crystal	space group	case	method	result
Na4GaBr5	I4/m	-	DFT-PBEsol	min. optical phonon freq. at Γ (imag. as negative) 36.51 cm⁻¹; mean clamped-ion dielectric constant 3.676; long-wavelength index of refraction (isotropic average) 1.917; refractive index difference ne − no 0.137
WN2	Fd-3m	-	DFT-HSE06	min. optical phonon freq. at Γ (imag. as negative) 78.96 cm⁻¹
Ti2Sn2O7	C2/m	-	DFT-PBEsol	min. optical phonon freq. at Γ (imag. as negative) 54.67 cm⁻¹
MgC2	P42/mnm	+1% (001) biaxial strain	DFT-r2SCAN	min. optical phonon freq. at Γ (imag. as negative) -104.4 cm⁻¹; mean clamped-ion dielectric constant 3.882; long-wavelength index of refraction (isotropic average) 1.970; refractive index difference ne − no -0.155
W4MoC5	Amm2	-	PET-OMAD-S (machine-learned potential)	min. optical phonon freq. at Γ (imag. as negative) 158.5 cm⁻¹
Sr2SnI6	C2/m	-	PET-OMat-S+D3(BJ) (machine-learned potential)	min. optical phonon freq. at Γ (imag. as negative) 19.20 cm⁻¹
In4GaP2Sb3	R3m	+0.8% (0001) biaxial strain	DFT-r2SCAN	min. optical phonon freq. at Γ (imag. as negative) 28.41 cm⁻¹
Ir3WO8	Immm	-	DFT-PBEsol	min. optical phonon freq. at Γ (imag. as negative) 125.6 cm⁻¹